Within GGA-PBEsol, orthorhombic CsKHgPb [Ama2, no. 40] (remark: doubtful) is found to have a static relative permittivity of 22.6.
trigonal MnFe₂Co₄Ni₂ [P3m1, no. 156] was studied in PET-OMat-S (machine-learned potential), where its volume equals 11.0 Å³ per atom.
hexagonal KErS₂ [P6₃/mmc, no. 194] was studied in GGA-PBEsol, where its lattice parameter a equals 3.988 angstrom, its cell length c equals 14.39 angstrom, its density ρ equals 4.533 g/cm3 and its ⟨d_NN⟩ equals 2.825 angstrom.
Within HSE06 hybrid DFT, SnGeSe4 [C2/m] is found to have a calculated minimum direct band gap of 0.711 eV and a median ħω of optical transitions of 4.936 eV.
monoclinic Cd₄In₂AsPN₈ [Pm, no. 6] was studied in mBEEF, where its calculated band gap equals 0.49 eV.
rhombohedral Pt₂Cu₃Ag₂ [R3m, no. 160] was studied in EAM (force field), where its K_0 equals 151 GPa.
CsTl2NbSe4 [I-42m] was studied in r2SCAN meta-GGA, where its heat of formation equals -0.94 eV/atom.
V2SnO6 [P-31m] (spins alternating (0001) planes) was studied in GGA-PBEsol, where its magnetic moment per atom equals 0.00 μB per atom.